Simulation summary

formula & symmetry & case & theory & remark & result \\
\hline
Sc2V2GeSi & P4mm & - & r2SCAN & - & lattice constant a 3.737 Å; lattice constant c 7.214 Å \\
In5GaN6 & Cm & point defect V_N⁰ (site 5 of 6), periodic cell with 36 atoms & BEEF-vdW & - & calculated widest gap near the Fermi level 0.962 eV; calculated gap between filled and empty levels 0.000 eV \\
Ti2Mo2S5Se3 & P3m1 & point defect V_Mo⁰ (next to 3 S and 3 Se), relative to the pure elements, supercell of 36 atoms & rev-vdW-DF2 & - & formation energy 5.57 eV \\
TaMn2Si & Fm-3m & point defect V_Ta⁰, relative to the pure elements, supercell of 32 atoms & PBEsol & - & formation energy 2.70 eV \\
Zr5FeZn4 & P4/mmm & - & PBEsol & - & calculated band gap 0.00 eV \\
Pb3Sn2S3Se2 & I4mm & (110) surface, 8.9 Å film & PBEsol & - & ionization potential 4.19 eV \\
Ru5Rh(0 1 0) surface & Cm & 4.0 Å thick film & r2SCAN & - & mean distance to the nearest neighbour 2.452 Å; distance between the film's outermost nuclei 2.599 Å; shortest distance between two atoms 2.415 Å \\
KPbF2Br & Cmcm & - & PBEsol & - & transverse speed of sound in a polycrystal 1.306 km/s; elastic Debye temperature 155.5 K \\
Ti2WMoTe8 & P-6m2 & point defect Ta_W, 1-in-4 replacement & rVV10 & - & lattice constant a 3.706 Å; lattice constant c 27.80 Å; mean distance from the doped site to its 6 nearest neighbours 2.820 Å; change in volume per atom 0.314 % \\
Fe10CoNi & P-1 & - & r2SCAN & - & density 8.080 g/cm³; mean distance to the nearest neighbour 2.455 Å; lattice constant a 4.740 Å; lattice constant b 5.694 Å; lattice constant c 6.211 Å; mean distance from Co to its 8 nearest neighbours 2.453 Å \\
LiBaBi & P63/mmc & - & vdW-DF-cx & - & formation energy -0.95 eV per atom \\
ZrTi5Ga2C2 & Amm2 & - & r2SCAN & - & volume 14.7 Å³ per atom \\
Ca2Mg2CuP3 & P63/mmc & neutral Mg-on-Cu antisite, 48-atom cell & r2SCAN & - & mean outward shift of the defect site's first shell of neighbours 0.081 Å; largest shift of a host atom 0.128 Å \\
La2FeCoO6 & R-3 & - & r2SCAN & - & density 7.070 g/cm³; mean distance to the nearest neighbour 2.032 Å; lattice constant a 5.490 Å; lattice constant c 13.19 Å; mean distance from Co to its 6 nearest neighbours 1.924 Å; mean distance from Fe to its 6 nearest neighbours 1.983 Å \\
Sr2CaPt8Pd & C2/m & neutral Sr interstitial, 36-atom cell & HSE06 & - & density of states within about 0.4 eV of the Fermi level 0.457 states/eV per atom \\
La6Ge2AsTe3 & P-1 & point defect V_La⁰ (next to 1 As, 2 Ge and 3 Te), relative to the pure elements, supercell of 36 atoms & HSE06 & doubtful: it includes the strain energy of another functional's geometry & formation energy 4.78 eV \\
rock-salt ScAs(0 0 1) surface & - & 13.5 Å thick film & r²SCAN+SOC & doubtful: it includes the strain energy of another functional's geometry & surface energy 0.74 J/m² \\
Sc2NiIn & P4/mmm & - & PBEsol+DMFT & - & largest lasting moment of a d shell in the paramagnet 0.046 μB; largest instantaneous moment of a d shell 1.016 μB; mass enhancement of the quasiparticles 1.089 \\
Cs2SeS2 & Cmc21 & neutral Cs vacancy (site 1 of 2), 40-atom cell, from the pure elements & PET-OMat-S (machine-learned potential) & - & formation energy 2.05 eV \\
hcp Y & P63/mmc & point defect Sc_Y, 1-in-36 replacement & r2SCAN & - & substitution energy 0.14 eV \\
Nb4W5 & I4/mmm & - & r2SCAN & - & density of states within about 0.4 eV of the Fermi level 0.621 states/eV per atom \\
brannerite UTi2O6 & - & - & PBEsol+U & - & net magnetic moment 0.22 μB per atom \\
Fe15Co & Pm-3m & point defect V_Fe⁰ (site 1 of 4), periodic cell with 32 atoms & PBEsol & - & density of states within about 0.4 eV of the Fermi level 0.961 states/eV per atom; spin polarisation near the Fermi level 25.99 %; net spin moment of the cell 66.42 μB; largest spin moment on one atom 2.354 μB \\
Bi2Sb2S3Te3 & - & point defect Pb_Bi in a sheet, 1-in-4 replacement & SCAN+rVV10 & doubtful: it includes the strain energy of another functional's geometry & substitution energy -0.08 eV \\
ReO3-type CaZrF6(0 0 1) surface & - & 12.8 Å thick film & HSE03 & - & ionization potential 10.82 eV \\
BaLaTi2O5 & P4/mmm & K substituting for Ba, 1 in 4 & r2SCAN & - & density of states within about 0.4 eV of the Fermi level 0.355 states/eV per atom \\
Ba8Au2P & C2/m & (110) surface, 15.9 Å film & MACE-MPA-0 (machine-learned potential) & - & surface energy 0.27 J/m² \\
ScPtZn & P31m & neutral Zn vacancy, 27-atom cell, from the pure elements & r2SCAN & - & formation energy 1.50 eV \\
BaCuAs(0 0 1) surface & P213 & 13.2 Å thick film & LDA & - & calculated smallest direct gap 0.868 eV \\
BaLaTe2 & R3m & - & r2SCAN & - & lattice constant a 4.631 Å; lattice constant c 24.97 Å \\
Ta2NbWC3 & R3m & point defect Cr_Nb, 1-in-4 replacement & MACE-MPA-0 (machine-learned potential) & - & substitution energy 1.36 eV \\
Sr4Hf3ZrO12 & P-1 & point defect Ba_Sr (site 2 of 2), 1-in-8 replacement & DD-r²SCANH & - & calculated widest gap near the Fermi level 6.639 eV; calculated gap between filled and empty levels 6.639 eV \\